AuRhMg2 (space group No. 123) by DFT-PBEsol (remark: doubtful: the cell and its end members may not have kept one structure) → energy of mixing ΔE_mix (reference states: MgRh and MgAu, both in space group Pm-3m) -47.08 meV per atom